Relaxed structures from a DFT study of these cases:
- Ge2H6 adsorbed on amorphous HfO2 with 6.7 OH per nm²
- the reaction Ge2H6 → Ge2H5* + H* (with the H going to the surface's O) on amorphous HfO2 with 6.7 OH per nm²
- the reaction O-H* + Ge2H6 → O-GeH3* + GeH4 on amorphous HfO2 with 6.7 OH per nm²
- the reaction Ge2H6 → GeH3* + GeH3* on amorphous HfO2 with 6.7 OH per nm²
- the reaction Ge2H6 → GeH2(GeH3)* + H* on amorphous HfO2 with 6.7 OH per nm²

They can include metastable forms and reference structures, such as a clean host or a free molecule. Learned potentials proposed many of the starting structures, and made any amorphous part.

A slab (Ge2H20Hf28O63), relaxed in r2SCAN+rVV10 with the first 49 atoms held:
113
Lattice="11.0452 0 0 -0.3012 10.8186 0 0 0 32.5" pbc="T T F"
H 3.936 6.808 6
O 4.146 7.474 6.655
H 0.503 1.544 7.021
H 2.618 3.776 7.006
O 1.034 0.885 7.479
O 1.971 3.436 7.627
H 6.892 8.544 7.691
O 1.544 9.102 7.87
O 9.528 8.735 8.066
Hf 3.057 7.979 8.209
H 4.377 10.627 8.22
O 2.018 6.307 8.3
O 4.565 9.685 8.312
O 6.901 8.256 8.61
Hf -0.088 9.996 8.558
O 10.165 4.413 8.75
Hf 2.333 1.742 8.914
O 4.261 1.958 8.916
Hf 1.026 4.792 8.981
H 6.879 6.044 8.958
O 9.872 0.572 9.287
O 6.962 5.309 9.578
O 7.57 2.533 9.751
Hf 8.725 8.243 9.782
O 1.72 0.124 9.932
Hf 5.617 9.168 10.042
O 1.548 3.061 10.13
Hf 8.717 4.309 10.109
O 3.958 7.954 10.117
Hf 5.618 2.347 10.356
O 9.403 6.454 10.39
O 10.53 9.066 10.431
O 5.564 0.263 10.567
Hf 8.797 1.012 10.78
O 7.66 9.826 10.836
O 0.983 5.385 10.872
O 5.046 4.194 10.951
O 6.887 7.56 10.973
O 9.74 2.813 11.216
Hf 6.206 5.764 11.69
O 1.466 8.172 11.661
Hf 0.732 10.249 11.7
Hf -0.152 6.857 11.828
Hf 0.517 3.438 11.92
O 7.726 4.499 11.956
O 4.279 2.08 12.061
O 6.846 1.814 12.203
Hf 3.387 7.977 12.179
O 5.192 9.052 12.168
O 9.961 0.16 12.258
O 0.982 1.477 12.336
O 4.174 6.113 12.329
O 2.795 10.174 12.548
Hf 5.159 0.302 12.636
O 10.296 5.038 12.593
Hf 7.383 8.702 12.748
Hf 4.025 4.005 12.764
O 9.405 8.09 12.791
O 2.09 3.867 13.164
O 6.735 6.888 13.47
O 6.687 10.459 13.502
Hf 7.479 3.123 13.611
O 5.77 4.241 13.61
O 0.447 9.902 13.727
O 0.389 6.87 13.918
Hf 10.788 1.064 13.982
O 8.857 1.717 14.239
O -0.072 3.154 14.218
O 3.018 8.107 14.241
O 4.419 0.16 14.526
Hf 10.225 5.148 14.579
Hf 10.156 8.589 14.749
O 8.281 4.692 14.808
O 7.95 8.768 14.84
Hf 2.245 10.083 14.755
H 5.797 4.866 14.924
O 3.204 5.195 15.015
O 1.57 1.221 15.068
O 6.558 1.861 15.094
Hf 7.915 0.136 15.159
Hf 1.86 3.323 15.167
O 3.897 2.855 15.316
Hf 7.419 6.692 15.377
Hf 1.932 6.797 15.373
O 9.64 10.525 15.401
O 9.459 6.834 15.619
O 0.747 5.047 15.818
O 5.882 5.308 15.843
O 0.99 8.614 15.858
Hf 4.926 1.315 16.089
O 3.108 10.672 16.707
O 6.203 10.655 16.685
Hf 4.19 4.667 16.802
H 6.107 9.717 16.944
O 6.634 7.649 16.952
H 8.394 1.718 17.059
H 10.722 2.475 17.06
O 2.961 6.455 17.166
O 2.352 3.591 17.254
H 6.048 7.142 17.535
H 2.504 10.722 17.454
O 5.057 2.799 17.612
H 1.679 4.166 17.637
Ge 9.671 1.772 17.913
H 3.171 6.918 17.981
H 9.117 9.34 18.078
H 0.43 10.131 18.091
H 5.497 2.813 18.463
O 4.915 5.533 18.487
Ge 10.072 10.403 18.608
H 5.649 5.2 19.005
H 9.329 2.685 19.091
H 10.08 10.343 20.134

A slab (Ge2H20Hf28O63), relaxed in r2SCAN+rVV10 with the first 49 atoms held:
113
Lattice="11.0452 0 0 -0.3012 10.8186 0 0 0 32.5" pbc="T T F"
H 3.936 6.808 6
O 4.146 7.474 6.655
H 0.503 1.544 7.021
H 2.618 3.776 7.006
O 1.034 0.885 7.479
O 1.971 3.436 7.627
H 6.892 8.544 7.691
O 1.544 9.102 7.87
O 9.528 8.735 8.066
Hf 3.057 7.979 8.209
H 4.377 10.627 8.22
O 2.018 6.307 8.3
O 4.565 9.685 8.312
O 6.901 8.256 8.61
Hf -0.088 9.996 8.558
O 10.165 4.413 8.75
Hf 2.333 1.742 8.914
O 4.261 1.958 8.916
Hf 1.026 4.792 8.981
H 6.879 6.044 8.958
O 9.872 0.572 9.287
O 6.962 5.309 9.578
O 7.57 2.533 9.751
Hf 8.725 8.243 9.782
O 1.72 0.124 9.932
Hf 5.617 9.168 10.042
O 1.548 3.061 10.13
Hf 8.717 4.309 10.109
O 3.958 7.954 10.117
Hf 5.618 2.347 10.356
O 9.403 6.454 10.39
O 10.53 9.066 10.431
O 5.564 0.263 10.567
Hf 8.797 1.012 10.78
O 7.66 9.826 10.836
O 0.983 5.385 10.872
O 5.046 4.194 10.951
O 6.887 7.56 10.973
O 9.74 2.813 11.216
Hf 6.206 5.764 11.69
O 1.466 8.172 11.661
Hf 0.732 10.249 11.7
Hf -0.152 6.857 11.828
Hf 0.517 3.438 11.92
O 7.726 4.499 11.956
O 4.279 2.08 12.061
O 6.846 1.814 12.203
Hf 3.387 7.977 12.179
O 5.192 9.052 12.168
O 9.957 0.162 12.26
O 0.982 1.474 12.336
O 4.176 6.114 12.331
O 2.796 10.173 12.548
Hf 5.158 0.301 12.635
O 10.292 5.041 12.589
Hf 7.383 8.701 12.748
Hf 4.027 4.004 12.764
O 9.405 8.093 12.791
O 2.092 3.869 13.159
O 6.739 6.883 13.47
O 6.689 10.46 13.5
Hf 7.48 3.123 13.611
O 5.771 4.24 13.612
O 0.448 9.903 13.728
O 0.389 6.869 13.917
Hf 10.786 1.063 13.984
O -0.069 3.158 14.202
O 3.017 8.109 14.243
O 8.857 1.722 14.253
O 4.416 0.167 14.524
Hf 10.222 5.151 14.573
O 8.284 4.686 14.808
Hf 10.155 8.593 14.752
O 7.944 8.763 14.839
Hf 2.244 10.084 14.755
H 5.795 4.863 14.923
O 3.197 5.197 15.016
O 1.568 1.227 15.068
O 6.562 1.865 15.103
Hf 7.914 0.132 15.16
Hf 1.86 3.325 15.161
O 3.898 2.858 15.313
Hf 7.412 6.695 15.38
Hf 1.927 6.801 15.374
O 9.633 10.518 15.395
O 9.455 6.835 15.618
O 0.74 5.046 15.819
O 5.877 5.307 15.843
O 0.988 8.617 15.86
Hf 4.927 1.315 16.09
H 10.477 2.626 16.71
O 6.189 10.644 16.672
O 3.104 10.671 16.706
Hf 4.185 4.667 16.801
O 6.584 7.68 16.92
H 6.093 9.702 16.922
O 2.954 6.454 17.167
H 8.361 1.473 17.28
O 2.345 3.589 17.252
H 2.497 10.72 17.449
H 6.008 7.171 17.511
O 5.059 2.801 17.613
H 1.68 4.178 17.627
H 8.056 5.263 17.722
Ge 9.511 2.311 17.84
H 3.163 6.913 17.984
H 5.414 2.813 18.503
O 4.895 5.523 18.495
Ge 8.606 4.325 18.784
H 10.226 1.486 18.902
H 5.634 5.188 19.006
H 9.659 5.063 19.602
H 7.444 3.964 19.718

A slab (Ge2H20Hf28O63), relaxed in r2SCAN+rVV10 with the first 49 atoms held:
113
Lattice="11.0452 0 0 -0.3012 10.8186 0 0 0 32.5" pbc="T T F"
H 3.936 6.808 6
O 4.146 7.474 6.655
H 0.503 1.544 7.021
H 2.618 3.776 7.006
O 1.034 0.885 7.479
O 1.971 3.436 7.627
H 6.892 8.544 7.691
O 1.544 9.102 7.87
O 9.528 8.735 8.066
Hf 3.057 7.979 8.209
H 4.377 10.627 8.22
O 2.018 6.307 8.3
O 4.565 9.685 8.312
O 6.901 8.256 8.61
Hf -0.088 9.996 8.558
O 10.165 4.413 8.75
Hf 2.333 1.742 8.914
O 4.261 1.958 8.916
Hf 1.026 4.792 8.981
H 6.879 6.044 8.958
O 9.872 0.572 9.287
O 6.962 5.309 9.578
O 7.57 2.533 9.751
Hf 8.725 8.243 9.782
O 1.72 0.124 9.932
Hf 5.617 9.168 10.042
O 1.548 3.061 10.13
Hf 8.717 4.309 10.109
O 3.958 7.954 10.117
Hf 5.618 2.347 10.356
O 9.403 6.454 10.39
O 10.53 9.066 10.431
O 5.564 0.263 10.567
Hf 8.797 1.012 10.78
O 7.66 9.826 10.836
O 0.983 5.385 10.872
O 5.046 4.194 10.951
O 6.887 7.56 10.973
O 9.74 2.813 11.216
Hf 6.206 5.764 11.69
O 1.466 8.172 11.661
Hf 0.732 10.249 11.7
Hf -0.152 6.857 11.828
Hf 0.517 3.438 11.92
O 7.726 4.499 11.956
O 4.279 2.08 12.061
O 6.846 1.814 12.203
Hf 3.387 7.977 12.179
O 5.192 9.052 12.168
O 9.971 0.158 12.25
O 0.985 1.481 12.34
O 4.174 6.113 12.329
Hf 5.158 0.301 12.636
O 10.297 5.036 12.595
O 2.799 10.176 12.551
Hf 7.383 8.699 12.748
Hf 4.024 4.005 12.764
O 9.407 8.091 12.79
O 2.087 3.87 13.164
O 6.741 6.883 13.472
O 6.689 10.458 13.497
Hf 7.48 3.126 13.608
O 5.77 4.245 13.608
O 0.453 9.903 13.728
O 0.39 6.87 13.918
Hf 10.792 1.061 13.984
O 8.858 1.713 14.215
O -0.074 3.152 14.24
O 3.019 8.108 14.241
O 4.428 0.161 14.53
Hf 10.224 5.151 14.579
O 8.284 4.688 14.815
Hf 10.158 8.594 14.75
O 7.947 8.765 14.837
Hf 2.25 10.086 14.759
H 5.79 4.873 14.922
O 3.2 5.195 15.017
Hf 7.921 0.137 15.149
O 1.574 1.224 15.071
O 6.567 1.869 15.096
Hf 1.863 3.326 15.166
O 3.904 2.858 15.319
Hf 7.415 6.698 15.384
Hf 1.931 6.801 15.374
O 9.635 10.52 15.388
O 9.458 6.837 15.618
O 0.746 5.048 15.819
O 5.873 5.315 15.841
O 0.993 8.617 15.86
Hf 4.936 1.319 16.092
H 8.842 2.012 16.733
O 3.116 10.675 16.709
O 6.23 10.677 16.694
Hf 4.187 4.667 16.805
O 6.605 7.682 16.933
H 6.137 9.741 16.96
O 2.953 6.451 17.171
O 2.344 3.589 17.255
H 6.027 7.179 17.526
H 2.512 10.726 17.455
O 5.061 2.802 17.616
H 1.676 4.172 17.634
H 7.748 5.217 17.892
H 3.161 6.914 17.985
H 10.22 5.344 18.093
Ge 9.062 2.275 18.223
H 5.422 2.8 18.504
O 4.9 5.527 18.496
H 10.41 1.684 18.617
Ge 8.97 4.646 18.606
H 7.96 1.564 19.001
H 5.652 5.209 18.998
H 8.811 4.921 20.099

A slab (Ge2H20Hf28O63), relaxed in r2SCAN+rVV10 with the first 49 atoms held:
113
Lattice="11.0452 0 0 -0.3012 10.8186 0 0 0 32.5" pbc="T T F"
H 3.936 6.808 6
O 4.146 7.474 6.655
H 0.503 1.544 7.021
H 2.618 3.776 7.006
O 1.034 0.885 7.479
O 1.971 3.436 7.627
H 6.892 8.544 7.691
O 1.544 9.102 7.87
O 9.528 8.735 8.066
Hf 3.057 7.979 8.209
H 4.377 10.627 8.22
O 2.018 6.307 8.3
O 4.565 9.685 8.312
O 6.901 8.256 8.61
Hf -0.088 9.996 8.558
O 10.165 4.413 8.75
Hf 2.333 1.742 8.914
O 4.261 1.958 8.916
Hf 1.026 4.792 8.981
H 6.879 6.044 8.958
O 9.872 0.572 9.287
O 6.962 5.309 9.578
O 7.57 2.533 9.751
Hf 8.725 8.243 9.782
O 1.72 0.124 9.932
Hf 5.617 9.168 10.042
O 1.548 3.061 10.13
Hf 8.717 4.309 10.109
O 3.958 7.954 10.117
Hf 5.618 2.347 10.356
O 9.403 6.454 10.39
O 10.53 9.066 10.431
O 5.564 0.263 10.567
Hf 8.797 1.012 10.78
O 7.66 9.826 10.836
O 0.983 5.385 10.872
O 5.046 4.194 10.951
O 6.887 7.56 10.973
O 9.74 2.813 11.216
Hf 6.206 5.764 11.69
O 1.466 8.172 11.661
Hf 0.732 10.249 11.7
Hf -0.152 6.857 11.828
Hf 0.517 3.438 11.92
O 7.726 4.499 11.956
O 4.279 2.08 12.061
O 6.846 1.814 12.203
Hf 3.387 7.977 12.179
O 5.192 9.052 12.168
O 9.956 0.162 12.261
O 0.98 1.475 12.336
O 4.175 6.113 12.33
O 2.796 10.173 12.546
Hf 5.158 0.3 12.635
O 10.293 5.04 12.589
Hf 7.384 8.7 12.748
Hf 4.025 4.005 12.762
O 9.405 8.092 12.791
O 2.092 3.867 13.162
O 6.738 6.883 13.47
O 6.688 10.46 13.499
Hf 7.478 3.122 13.612
O 5.769 4.237 13.612
O 0.448 9.903 13.728
O 0.391 6.868 13.917
Hf 10.785 1.063 13.984
O -0.071 3.157 14.205
O 3.016 8.109 14.242
O 8.857 1.722 14.255
O 4.415 0.167 14.525
Hf 10.223 5.151 14.573
O 8.283 4.687 14.808
Hf 10.155 8.594 14.752
O 7.943 8.763 14.839
Hf 2.244 10.084 14.756
H 5.792 4.864 14.922
O 3.197 5.196 15.017
O 1.568 1.226 15.068
O 6.561 1.863 15.103
Hf 7.914 0.13 15.16
Hf 1.859 3.325 15.164
O 3.895 2.857 15.323
Hf 7.414 6.693 15.38
Hf 1.928 6.801 15.374
O 9.633 10.517 15.395
O 9.457 6.835 15.615
O 0.739 5.046 15.821
O 5.876 5.308 15.842
O 0.989 8.617 15.86
Hf 4.926 1.315 16.093
H 10.522 2.571 16.74
O 6.192 10.643 16.676
O 3.103 10.673 16.706
Hf 4.186 4.667 16.803
O 6.608 7.665 16.939
H 6.101 9.704 16.934
O 2.954 6.454 17.169
H 8.366 1.462 17.269
O 2.343 3.594 17.255
H 6.035 7.153 17.53
H 2.499 10.717 17.453
O 5.062 2.801 17.616
H 1.678 4.186 17.626
H 8.159 5.277 17.706
Ge 9.523 2.279 17.847
H 3.166 6.915 17.984
H 5.486 2.825 18.475
O 4.905 5.53 18.49
Ge 8.618 4.299 18.775
H 10.194 1.44 18.926
H 5.63 5.18 19.011
H 7.397 3.942 19.632
H 9.631 4.987 19.681

A slab (Ge2H20Hf28O63), relaxed in r2SCAN+rVV10 with the first 49 atoms held:
113
Lattice="11.0452 0 0 -0.3012 10.8186 0 0 0 32.5" pbc="T T F"
H 3.936 6.808 6
O 4.146 7.474 6.655
H 0.503 1.544 7.021
H 2.618 3.776 7.006
O 1.034 0.885 7.479
O 1.971 3.436 7.627
H 6.892 8.544 7.691
O 1.544 9.102 7.87
O 9.528 8.735 8.066
Hf 3.057 7.979 8.209
H 4.377 10.627 8.22
O 2.018 6.307 8.3
O 4.565 9.685 8.312
O 6.901 8.256 8.61
Hf -0.088 9.996 8.558
O 10.165 4.413 8.75
Hf 2.333 1.742 8.914
O 4.261 1.958 8.916
Hf 1.026 4.792 8.981
H 6.879 6.044 8.958
O 9.872 0.572 9.287
O 6.962 5.309 9.578
O 7.57 2.533 9.751
Hf 8.725 8.243 9.782
O 1.72 0.124 9.932
Hf 5.617 9.168 10.042
O 1.548 3.061 10.13
Hf 8.717 4.309 10.109
O 3.958 7.954 10.117
Hf 5.618 2.347 10.356
O 9.403 6.454 10.39
O 10.53 9.066 10.431
O 5.564 0.263 10.567
Hf 8.797 1.012 10.78
O 7.66 9.826 10.836
O 0.983 5.385 10.872
O 5.046 4.194 10.951
O 6.887 7.56 10.973
O 9.74 2.813 11.216
Hf 6.206 5.764 11.69
O 1.466 8.172 11.661
Hf 0.732 10.249 11.7
Hf -0.152 6.857 11.828
Hf 0.517 3.438 11.92
O 7.726 4.499 11.956
O 4.279 2.08 12.061
O 6.846 1.814 12.203
Hf 3.387 7.977 12.179
O 5.192 9.052 12.168
O 9.958 0.162 12.26
O 0.981 1.476 12.336
O 4.175 6.114 12.33
O 2.796 10.174 12.548
Hf 5.158 0.301 12.636
O 10.293 5.04 12.589
Hf 7.383 8.7 12.748
Hf 4.026 4.004 12.764
O 9.405 8.092 12.791
O 2.092 3.87 13.16
O 6.738 6.884 13.471
O 6.689 10.46 13.499
Hf 7.479 3.122 13.611
O 5.771 4.24 13.611
O 0.448 9.903 13.727
O 0.389 6.869 13.917
Hf 10.786 1.063 13.984
O -0.07 3.157 14.205
O 3.016 8.108 14.243
O 8.858 1.721 14.253
O 4.418 0.164 14.525
Hf 10.223 5.151 14.573
O 8.284 4.686 14.809
Hf 10.155 8.594 14.752
O 7.943 8.763 14.84
Hf 2.244 10.084 14.756
H 5.795 4.862 14.922
O 3.198 5.198 15.017
O 1.569 1.226 15.066
O 6.56 1.864 15.099
Hf 7.914 0.132 15.159
Hf 1.86 3.325 15.161
O 3.897 2.858 15.311
Hf 7.414 6.694 15.381
Hf 1.927 6.801 15.375
O 9.633 10.518 15.395
O 9.456 6.836 15.616
O 0.739 5.045 15.821
O 5.879 5.305 15.843
O 0.988 8.617 15.86
Hf 4.925 1.316 16.089
O 6.191 10.647 16.675
O 3.103 10.674 16.706
H 10.546 2.556 16.766
Hf 4.186 4.668 16.802
O 6.596 7.67 16.93
H 6.096 9.708 16.931
H 8.346 1.508 17.237
O 2.952 6.452 17.17
O 2.346 3.59 17.251
H 6.021 7.16 17.521
H 2.498 10.723 17.45
O 5.058 2.802 17.613
H 1.681 4.179 17.625
H 8.174 5.309 17.69
Ge 9.509 2.293 17.845
H 3.162 6.914 17.985
H 5.445 2.817 18.489
O 4.903 5.529 18.491
Ge 8.639 4.336 18.762
H 10.13 1.436 18.941
H 5.642 5.188 18.997
H 7.429 4.001 19.642
H 9.676 5.023 19.642

A slab (Ge2H20Hf28O63), relaxed in r2SCAN+rVV10 with the first 49 atoms held:
113
Lattice="11.0452 0 0 -0.3012 10.8186 0 0 0 32.5" pbc="T T F"
H 3.936 6.808 6
O 4.146 7.474 6.655
H 0.503 1.544 7.021
H 2.618 3.776 7.006
O 1.034 0.885 7.479
O 1.971 3.436 7.627
H 6.892 8.544 7.691
O 1.544 9.102 7.87
O 9.528 8.735 8.066
Hf 3.057 7.979 8.209
H 4.377 10.627 8.22
O 2.018 6.307 8.3
O 4.565 9.685 8.312
O 6.901 8.256 8.61
Hf -0.088 9.996 8.558
O 10.165 4.413 8.75
Hf 2.333 1.742 8.914
O 4.261 1.958 8.916
Hf 1.026 4.792 8.981
H 6.879 6.044 8.958
O 9.872 0.572 9.287
O 6.962 5.309 9.578
O 7.57 2.533 9.751
Hf 8.725 8.243 9.782
O 1.72 0.124 9.932
Hf 5.617 9.168 10.042
O 1.548 3.061 10.13
Hf 8.717 4.309 10.109
O 3.958 7.954 10.117
Hf 5.618 2.347 10.356
O 9.403 6.454 10.39
O 10.53 9.066 10.431
O 5.564 0.263 10.567
Hf 8.797 1.012 10.78
O 7.66 9.826 10.836
O 0.983 5.385 10.872
O 5.046 4.194 10.951
O 6.887 7.56 10.973
O 9.74 2.813 11.216
Hf 6.206 5.764 11.69
O 1.466 8.172 11.661
Hf 0.732 10.249 11.7
Hf -0.152 6.857 11.828
Hf 0.517 3.438 11.92
O 7.726 4.499 11.956
O 4.279 2.08 12.061
O 6.846 1.814 12.203
Hf 3.387 7.977 12.179
O 5.192 9.052 12.168
O 9.957 0.164 12.263
O 0.979 1.478 12.339
O 4.171 6.113 12.328
Hf 5.155 0.3 12.635
O 10.3 5.037 12.594
O 2.797 10.179 12.551
Hf 7.384 8.696 12.745
Hf 4.023 4.004 12.763
O 9.407 8.09 12.791
O 2.087 3.869 13.162
O 6.732 6.887 13.468
O 6.69 10.458 13.49
Hf 7.48 3.127 13.609
O 5.77 4.243 13.604
O 0.451 9.904 13.729
O 0.39 6.869 13.92
Hf 10.791 1.063 13.992
O -0.07 3.156 14.236
O 3.017 8.11 14.241
O 8.862 1.727 14.26
O 4.434 0.153 14.533
Hf 10.226 5.15 14.579
O 8.277 4.71 14.779
Hf 10.158 8.594 14.752
O 7.945 8.762 14.835
Hf 2.25 10.088 14.76
H 5.784 4.881 14.905
O 3.197 5.196 15.016
Hf 7.915 0.131 15.141
O 1.574 1.226 15.07
O 6.567 1.867 15.093
Hf 1.863 3.332 15.168
O 3.905 2.859 15.305
Hf 7.418 6.696 15.38
Hf 1.932 6.803 15.377
O 9.631 10.519 15.394
O 9.462 6.835 15.626
O 0.747 5.054 15.828
O 5.867 5.324 15.825
O 0.992 8.621 15.861
Hf 4.933 1.329 16.089
O 3.117 10.683 16.71
O 6.251 10.704 16.712
Hf 4.195 4.675 16.803
O 6.636 7.661 16.953
H 6.158 9.775 17
H 9.553 3.49 17.113
O 2.368 3.573 17.249
O 2.974 6.463 17.164
H 6.06 7.156 17.547
H 2.514 10.739 17.456
O 5.081 2.816 17.604
H 1.707 4.123 17.686
H 7.789 5.116 17.741
H 3.168 6.918 17.987
H -0.113 7.058 18.053
Ge 9.031 4.378 18.243
H 5.556 2.837 18.436
O 4.92 5.536 18.489
H 5.644 5.19 19.013
Ge 10.678 5.931 19.038
H 0.944 5.191 19.309
H 8.572 3.461 19.38
H 10.197 6.507 20.367

A slab (Ge2H20Hf28O63), relaxed in r2SCAN+rVV10 with the first 49 atoms held:
113
Lattice="11.0452 0 0 -0.3012 10.8186 0 0 0 32.5" pbc="T T F"
H 3.936 6.808 6
O 4.146 7.474 6.655
H 0.503 1.544 7.021
H 2.618 3.776 7.006
O 1.034 0.885 7.479
O 1.971 3.436 7.627
H 6.892 8.544 7.691
O 1.544 9.102 7.87
O 9.528 8.735 8.066
Hf 3.057 7.979 8.209
H 4.377 10.627 8.22
O 2.018 6.307 8.3
O 4.565 9.685 8.312
O 6.901 8.256 8.61
Hf -0.088 9.996 8.558
O 10.165 4.413 8.75
Hf 2.333 1.742 8.914
O 4.261 1.958 8.916
Hf 1.026 4.792 8.981
H 6.879 6.044 8.958
O 9.872 0.572 9.287
O 6.962 5.309 9.578
O 7.57 2.533 9.751
Hf 8.725 8.243 9.782
O 1.72 0.124 9.932
Hf 5.617 9.168 10.042
O 1.548 3.061 10.13
Hf 8.717 4.309 10.109
O 3.958 7.954 10.117
Hf 5.618 2.347 10.356
O 9.403 6.454 10.39
O 10.53 9.066 10.431
O 5.564 0.263 10.567
Hf 8.797 1.012 10.78
O 7.66 9.826 10.836
O 0.983 5.385 10.872
O 5.046 4.194 10.951
O 6.887 7.56 10.973
O 9.74 2.813 11.216
Hf 6.206 5.764 11.69
O 1.466 8.172 11.661
Hf 0.732 10.249 11.7
Hf -0.152 6.857 11.828
Hf 0.517 3.438 11.92
O 7.726 4.499 11.956
O 4.279 2.08 12.061
O 6.846 1.814 12.203
Hf 3.387 7.977 12.179
O 5.192 9.052 12.168
O 9.949 0.161 12.255
O 0.972 1.472 12.333
O 4.17 6.112 12.327
O 2.788 10.163 12.535
Hf 5.189 0.303 12.641
O 10.302 5.046 12.599
Hf 4.015 3.996 12.775
O 9.395 8.093 12.819
Hf 7.369 8.719 12.773
O 2.078 3.861 13.189
O 6.741 6.889 13.465
Hf 7.483 3.109 13.609
O 5.779 4.253 13.598
O 6.672 10.45 13.57
O 0.443 9.89 13.718
O 0.415 6.869 13.907
Hf 10.759 1.049 13.972
O 10.953 3.147 14.189
O 3.047 8.132 14.247
O 8.84 1.707 14.275
O 4.351 0.256 14.481
Hf 10.264 5.132 14.586
O 8.287 4.731 14.735
Hf 2.241 10.099 14.723
H 5.814 4.908 14.821
Hf 10.166 8.583 14.754
O 7.92 8.715 14.923
O 1.557 1.209 15.044
O 3.269 5.258 14.961
O 6.538 1.89 15.11
O 3.879 2.911 15.236
Hf 1.821 3.274 15.18
Hf 7.93 0.154 15.286
Hf 7.495 6.64 15.339
Hf 1.943 6.822 15.355
O 9.64 10.488 15.359
O 9.512 6.811 15.629
O 0.83 5.064 15.775
O 5.906 5.347 15.769
O 1 8.605 15.859
Hf 4.895 1.351 16.068
O 5.932 10.511 16.532
Hf 4.206 4.684 16.649
H 5.539 9.631 16.557
O 3.075 10.684 16.681
H 0.174 2.524 16.783
H 9.551 4.271 16.995
O 3.063 6.455 17.149
O 2.475 3.578 17.236
O 6.838 7.245 17.217
H 2.455 10.721 17.414
O 5.123 2.896 17.542
Ge 10.121 3.05 17.745
H 1.779 4.007 17.747
H 7.263 7.972 17.679
Ge 8.488 1.288 17.911
H 5.994 2.861 17.97
H 5.944 6.361 17.981
H 3.159 6.929 17.977
O 5.275 5.658 18.381
H 7.394 2.112 18.695
H -0.098 3.665 18.895
H 5.793 5.077 18.946
H 9.047 0.484 19.118

A slab (GeH16Hf28O63), relaxed in r2SCAN+rVV10 with the first 49 atoms held:
108
Lattice="11.0452 0 0 -0.3012 10.8186 0 0 0 32.5" pbc="T T F"
H 3.936 6.808 6
O 4.147 7.473 6.655
H 0.503 1.544 7.021
H 2.618 3.776 7.005
O 1.034 0.885 7.479
O 1.971 3.436 7.627
H 6.892 8.544 7.691
O 1.544 9.102 7.869
O 9.528 8.735 8.066
Hf 3.057 7.979 8.209
H 4.377 10.627 8.22
O 2.018 6.307 8.3
O 4.565 9.685 8.312
O 6.901 8.257 8.61
Hf -0.088 9.996 8.559
O 10.165 4.413 8.75
Hf 2.333 1.742 8.914
O 4.261 1.958 8.916
Hf 1.026 4.792 8.981
H 6.879 6.044 8.958
O 9.872 0.572 9.287
O 6.962 5.309 9.578
O 7.571 2.533 9.751
Hf 8.725 8.243 9.782
O 1.72 0.124 9.932
Hf 5.617 9.168 10.042
O 1.548 3.061 10.13
Hf 8.717 4.309 10.109
O 3.958 7.954 10.117
Hf 5.618 2.347 10.356
O 9.403 6.454 10.389
O 10.53 9.066 10.431
O 5.564 0.263 10.567
Hf 8.797 1.012 10.78
O 7.66 9.826 10.836
O 0.983 5.385 10.872
O 5.046 4.194 10.951
O 6.887 7.56 10.973
O 9.74 2.813 11.216
Hf 6.206 5.764 11.69
O 1.466 8.172 11.661
Hf 0.733 10.249 11.7
Hf -0.152 6.857 11.828
Hf 0.517 3.438 11.92
O 7.726 4.499 11.956
O 4.279 2.079 12.061
O 6.846 1.814 12.203
Hf 3.387 7.977 12.179
O 5.192 9.052 12.168
O 9.971 0.174 12.254
O 0.997 1.487 12.345
O 4.174 6.119 12.336
Hf 5.158 0.297 12.633
O 10.287 5.041 12.59
O 2.792 10.188 12.554
Hf 4.033 3.978 12.797
O 9.408 8.103 12.812
Hf 7.382 8.68 12.755
O 2.076 3.955 13.15
O 6.756 6.878 13.462
O 6.709 10.458 13.483
Hf 7.482 3.143 13.589
O 5.798 4.293 13.591
O 0.449 9.911 13.729
O 0.403 6.866 13.911
Hf 10.787 1.069 13.984
O -0.064 3.157 14.206
O 3.011 8.12 14.248
O 8.858 1.74 14.267
O 4.469 0.083 14.537
Hf 10.248 5.149 14.574
O 8.295 4.712 14.824
Hf 10.16 8.612 14.762
Hf 2.251 10.09 14.759
H 5.715 5.001 14.864
O 7.907 8.742 14.885
O 6.548 1.885 15.041
O 3.883 2.837 15.019
Hf 7.895 0.152 15.138
O 1.557 1.231 15.078
Hf 1.873 3.335 15.126
O 3.211 5.248 15.054
Hf 7.48 6.648 15.388
Hf 1.916 6.81 15.371
O 9.608 10.529 15.373
O 9.514 6.835 15.616
O 0.755 5.031 15.821
O 5.818 5.438 15.783
O 0.987 8.642 15.859
Hf 4.879 1.415 16
O 6.524 0.015 16.734
O 3.106 10.762 16.704
Hf 4.196 4.807 16.857
H 6.015 9.98 17.131
O 2.436 3.559 17.198
O 2.864 6.498 17.226
O 7.113 7.288 17.26
H 2.778 0.082 17.418
O 5.05 2.903 17.491
H 1.728 4.075 17.602
H 9.102 9.065 17.664
H 3.027 7.016 18.016
H 5.667 3.039 18.214
H 5.782 6.233 18.273
O 5.093 5.567 18.434
Ge 8.257 8.014 18.395
H 9.152 6.925 18.98
H 7.428 8.689 19.49
